{"compound": "MgZn2Te3", "system": "film, in (100) orientation,, approximately 11 Å thick, {110} in cubic notation", "method": "LDA", "VBM depth below vacuum [eV]": 5.50}
{"compound": "FeMo", "space_group": "Pm-3m", "method": "EAM (force field)", "volume per atom [A^3/atom]": 13.6}
{"compound": "α-quartz silicon dioxide(0001) slab", "space_group": "P3221", "system": "7.3 Å slab", "method": "PBE", "remark": "doubtful: it includes the strain energy of another functional's geometry", "surface energy γ [J/m^2]": 2.23, "observed": "SiO2 (quartz, P3121): mean surface energy = 0.78 J/m² (powder)"}
{"compound": "PbSnSTe", "space_group": "R3m", "system": "neutral S vacancy, pure-element reservoirs, 28-atom supercell", "method": "LDA", "ΔE_f [eV]": 2.17}